Simulation summary

V3Mo3Al2C4 [P3m1] by PBEsol → C33 363.1 GPa, C44 148.2 GPa, Poisson's ratio (Voigt–Reuss–Hill average) 0.238, longitudinal sound velocity v_l (polycrystalline) 7.908 km s⁻¹, aggregate shear-wave velocity V_S 4.639 km s⁻¹, Debye characteristic temperature from elastic data 677.8 K
HgTi8 [I4/mmm, No. 139] by PBEsol → C33 129.3 GPa, C44 81.38 GPa, Poisson's ratio (Voigt–Reuss–Hill average) 0.350, longitudinal sound velocity v_l (polycrystalline) 5.180 km s⁻¹, aggregate shear-wave velocity V_S 2.490 km s⁻¹, Debye characteristic temperature from elastic data 324.7 K
GaCoBa2 [R3m, No. 160] by PBEsol → C33 20.39 GPa, C44 2.37 GPa, Poisson's ratio (Voigt–Reuss–Hill average) 0.409, longitudinal sound velocity v_l (polycrystalline) 2.092 km s⁻¹, aggregate shear-wave velocity V_S 0.822 km s⁻¹, Debye characteristic temperature from elastic data 86.34 K
MoHf2C3 [P3m1] by PBEsol → C33 295.1 GPa, C44 33.21 GPa, Poisson's ratio (Voigt–Reuss–Hill average) 0.388, longitudinal sound velocity v_l (polycrystalline) 5.162 km s⁻¹, aggregate shear-wave velocity V_S 2.205 km s⁻¹, Debye characteristic temperature from elastic data 304.8 K
ZnAg2Pd2 [I4/mmm, No. 139] by HSE06 → C33 139.8 GPa, C44 64.08 GPa, Poisson's ratio (Voigt–Reuss–Hill average) 0.333, longitudinal sound velocity v_l (polycrystalline) 4.101 km s⁻¹, aggregate shear-wave velocity V_S 2.050 km s⁻¹, Debye characteristic temperature from elastic data 273.4 K
NbTi3Hf2N6 [P-6m2, No. 187] by PBEsol → C33 624.1 GPa, C44 115.6 GPa, Poisson's ratio (Voigt–Reuss–Hill average) 0.263, longitudinal sound velocity v_l (polycrystalline) 7.449 km s⁻¹, aggregate shear-wave velocity V_S 4.223 km s⁻¹, Debye characteristic temperature from elastic data 644.4 K
SrNiSi [P4/nmm] by PBEsol → C33 28.34 GPa, C44 21.10 GPa, Poisson's ratio (Voigt–Reuss–Hill average) 0.195, longitudinal sound velocity v_l (polycrystalline) 3.789 km s⁻¹, aggregate shear-wave velocity V_S 2.333 km s⁻¹, Debye characteristic temperature from elastic data 271.8 K
GaHgS2 [I4/mcm, No. 140] by PBEsol → C33 100.3 GPa, C44 11.96 GPa, Poisson's ratio (Voigt–Reuss–Hill average) 0.323, longitudinal sound velocity v_l (polycrystalline) 3.190 km s⁻¹, aggregate shear-wave velocity V_S 1.630 km s⁻¹, Debye characteristic temperature from elastic data 195.0 K
LaAuZn2Ga [I4mm] by PBEsol → C33 118.5 GPa, C44 40.22 GPa, free-carrier plasma energy averaged over all directions 5.057 eV, in-plane Drude plasma frequency 5.089 eV, Drude plasma frequency for light polarized along c 4.994 eV, orientation-averaged ρλ product 12.54 10⁻¹⁶ Ω m²
Nb6CN5 [P-31m, No. 162] by PBEsol → C33 669.4 GPa, C44 193.4 GPa, Poisson's ratio (Voigt–Reuss–Hill average) 0.251, longitudinal sound velocity v_l (polycrystalline) 8.478 km s⁻¹, aggregate shear-wave velocity V_S 4.887 km s⁻¹, Debye characteristic temperature from elastic data 737.6 K
ZnAgTi4 [P4/mmm, No. 123] by PBEsol → C33 149.2 GPa, C44 96.86 GPa, free-carrier plasma energy averaged over all directions 2.741 eV, in-plane Drude plasma frequency 2.777 eV, Drude plasma frequency for light polarized along c 2.669 eV, orientation-averaged ρλ product 18.10 10⁻¹⁶ Ω m²
Rb3O4F [I4/mmm, No. 139] by HSE06 → C33 45.24 GPa, C44 5.16 GPa, Poisson's ratio (Voigt–Reuss–Hill average) 0.300, longitudinal sound velocity v_l (polycrystalline) 3.214 km s⁻¹, aggregate shear-wave velocity V_S 1.717 km s⁻¹, Debye characteristic temperature from elastic data 207.9 K
Al2Pt2Rh [P-3m1, No. 164] by HSE06 → C33 316.2 GPa, C44 82.87 GPa, Poisson's ratio (Voigt–Reuss–Hill average) 0.307, longitudinal sound velocity v_l (polycrystalline) 4.981 km s⁻¹, aggregate shear-wave velocity V_S 2.631 km s⁻¹, Debye characteristic temperature from elastic data 355.6 K
MoRh5 [P-62m] by PBEsol → C33 559.1 GPa, C44 109.2 GPa, free-carrier plasma energy averaged over all directions 5.295 eV, in-plane Drude plasma frequency 4.677 eV, Drude plasma frequency for light polarized along c 6.354 eV, orientation-averaged ρλ product 7.415 10⁻¹⁶ Ω m²
Al3Ag2Y [P6/mmm, No. 191] by PBEsol → C33 203.0 GPa, C44 62.07 GPa, Poisson's ratio (Voigt–Reuss–Hill average) 0.242, longitudinal sound velocity v_l (polycrystalline) 5.587 km s⁻¹, aggregate shear-wave velocity V_S 3.259 km s⁻¹, Debye characteristic temperature from elastic data 408.2 K
MgPb4Se5 [R-3m, No. 166] by PBEsol → C33 82.91 GPa, C44 42.69 GPa, Poisson's ratio (Voigt–Reuss–Hill average) 0.282, longitudinal sound velocity v_l (polycrystalline) 3.479 km s⁻¹, aggregate shear-wave velocity V_S 1.918 km s⁻¹, Debye characteristic temperature from elastic data 212.6 K
LaRu [P63/mmc] by HSEsol → C33 250.3 GPa, C44 17.93 GPa, Poisson's ratio (Voigt–Reuss–Hill average) 0.374, longitudinal sound velocity v_l (polycrystalline) 4.068 km s⁻¹, aggregate shear-wave velocity V_S 1.825 km s⁻¹, Debye characteristic temperature from elastic data 210.6 K
WGaO4F [P4/nmm, No. 129] by PBEsol → C33 116.3 GPa, C44 36.82 GPa, maximum zone-centre vibrational frequency of the computational cell 1014 cm^-1, Poisson's ratio (Voigt–Reuss–Hill average) 0.300, longitudinal sound velocity v_l (polycrystalline) 5.197 km s⁻¹, aggregate shear-wave velocity V_S 2.778 km s⁻¹
AlInO3 [R3m, No. 160] by LDA → C33 347.8 GPa, C44 109.3 GPa, Poisson's ratio (Voigt–Reuss–Hill average) 0.305, longitudinal sound velocity v_l (polycrystalline) 7.459 km s⁻¹, aggregate shear-wave velocity V_S 3.948 km s⁻¹, Debye characteristic temperature from elastic data 595.5 K
ScTiSi [P4/nmm] by PBEsol → C33 229.1 GPa, C44 63.49 GPa, free-carrier plasma energy averaged over all directions 2.804 eV, in-plane Drude plasma frequency 3.242 eV, Drude plasma frequency for light polarized along c 1.602 eV, orientation-averaged ρλ product 16.96 10⁻¹⁶ Ω m²
Mg5Se2Te3 [I-4m2] by HSE06 → C33 49.77 GPa, C44 20.42 GPa, Poisson's ratio (Voigt–Reuss–Hill average) 0.341, longitudinal sound velocity v_l (polycrystalline) 4.113 km s⁻¹, aggregate shear-wave velocity V_S 2.020 km s⁻¹, Debye characteristic temperature from elastic data 215.9 K
PdPtLa2P2 [P-6m2, No. 187] by HSE06 → C33 155.4 GPa, C44 46.07 GPa, Poisson's ratio (Voigt–Reuss–Hill average) 0.302, longitudinal sound velocity v_l (polycrystalline) 4.709 km s⁻¹, aggregate shear-wave velocity V_S 2.509 km s⁻¹, Debye characteristic temperature from elastic data 302.6 K
W2BiAuO8 [I-4, No. 82] by PBEsol → C33 116.0 GPa, C44 1.71 GPa, Poisson's ratio (Voigt–Reuss–Hill average) 0.451
Ti2CO [R3m, No. 160] by HSE06 → C33 560.6 GPa, C44 110.6 GPa, Poisson's ratio (Voigt–Reuss–Hill average) 0.237, longitudinal sound velocity v_l (polycrystalline) 9.374 km s⁻¹, aggregate shear-wave velocity V_S 5.500 km s⁻¹, Debye characteristic temperature from elastic data 845.6 K